A neutral sodium vacancy in ureyite (NaCrSi2O6) (40-atom supercell) was studied in DD-r2SCANH (remark: doubtful: the k-mesh, or the interpolation on it, may be too coarse), where its calculated gap between filled and empty levels equals 0.839 eV.
A neutral native magnesium interstitial in MgCd2SnO4 (Amm2, No. 38) (32-atom supercell) was studied in r2SCAN+D3(BJ), where its calculated gap between filled and empty levels equals 0.000 eV.
A substitutional sulfur impurity at the carbon site (site 6 of 7) in 21R-SiC (R3m, No. 160) (S doping level: 14.3%) was studied in DFT-r2SCAN, where its calculated gap between filled and empty levels equals 0.000 eV.
CdZnO2 (Cm, No. 8) was studied in BEEF-vdW, where its calculated gap between filled and empty levels equals 0.182 eV.